Crystal & Space group & Theory & Valley splitting energy at the top of the valence band with the HSE06 hybrid functional [meV] & Rashba contribution to the spin texture at the conduction band edge (HSE06) [%] & Proportion of Rashba-type spin texture at the VB edge calculated with HSE06 [%] \\
\hline
mercurous nitrite & P2$_{1}$/c, No. 14 & HSE06 with spin-orbit coupling & 0.000 & 0.00 & 0.00 \\